Crystal & Space group & Functional & Energy offset between the first and second valence bands [eV] \\
\hline
trigonal SrErInCl$_{6}$ & P-31c, No. 163 & r2SCAN+rVV10 & 0.34 \\
zinc-blende Ge$_{0.5}$Si$_{0.5}$ & - & r²SCAN & 0.00 \\
triclinic C$_{9}$H$_{16}$N$_{3}$O$_{5}$P & P-1, No. 2 & r2SCAN+rVV10 & 0.00 \\
monoclinic AcGaSe$_{2}$ & P2$_{1}$/m, No. 11 & r2SCAN+rVV10 & 0.00 \\
tetragonal Ba$_{4}$PdP$_{2}$ & I-42d, No. 122 & r2SCAN+rVV10 & 0.16 \\
monoclinic Ca$_{3}$P$_{2}$ (calcium phosphide) & C2/m, No. 12 & r2SCAN+rVV10 & 0.08 \\
yavapaiite-type BaGe(PO$_{4}$)$_{2}$ & - & r²SCAN & 0.07 \\
monoclinic K$_{2}$BaPbF$_{8}$ & P2/m, No. 10 & r²SCAN & 0.01 \\
monoclinic C$_{7}$H$_{7}$BrN$_{2}$O & P2$_{1}$, No. 4 & r2SCAN+rVV10 & 0.04 \\
AgBiSe2 & P-3m1 & r2SCAN+rVV10 & 0.96 \\
orthorhombic CsRbLi$_{4}$As$_{2}$ & Pmm2, No. 25 & r2SCAN+rVV10 & 0.22 \\
RbNdTe4 & #125 & r2SCAN+rVV10 & 0.70 \\
monoclinic C$_{7}$H$_{6}$N$_{4}$O$_{2}$ & P2$_{1}$/c, No. 14 & r2SCAN+rVV10 & 0.00 \\
Na2BeSi2O6 & Fdd2 & r²SCAN & 0.00 \\
tetragonal Na$_{2}$PtH$_{4}$ & I4/mmm, No. 139 & r²SCAN & 0.42 \\
LaNbO3(TeO3) & P-1 & r²SCAN & 0.06 \\
orthorhombic K$_{3}$In$_{2}$As$_{3}$ & Cmce, No. 64 & r2SCAN+rVV10 & 0.00 \\
orthorhombic PrBS$_{3}$ & Pna2$_{1}$, No. 33 & r²SCAN & 0.00 \\
SrGe2F6 & C2/m & r2SCAN+rVV10 & 0.87 \\
Ba2Mg3F10 & C2/m & r²SCAN & 0.00 \\
orthorhombic Pr$_{2}$O$_{2}$(CO$_{3}$) & Cmcm, No. 63 & r²SCAN & 0.04 \\
Cd5TeS4 & R3m & r2SCAN+rVV10 & 0.00 \\
monoclinic C$_{8}$H$_{4}$N$_{8}$ & P2$_{1}$, No. 4 & r2SCAN+rVV10 & 0.00 \\
monoclinic K$_{2}$ScF$_{5}$ & C2/m, No. 12 & r²SCAN & 0.00 \\